r2SCAN+rVV10 predicts that C16H7CuN9 (#2) has a shear elastic modulus of 6.3 GPa, a Young's modulus of 16.5 GPa, a Poisson ratio of 0.31, a D_calc of 1.72 g cm⁻³, a bulk modulus of 11.9 GPa and a universal anisotropy of 4.6.

r²SCAN predicts that BaAuO2 (barium gold oxide) (#12) has a shear elastic modulus of 26.4 GPa, a Young's modulus of 71.4 GPa, a Poisson ratio of 0.36, a D_calc of 8.42 g cm⁻³, a bulk modulus of 81.2 GPa and a universal anisotropy of 1.4.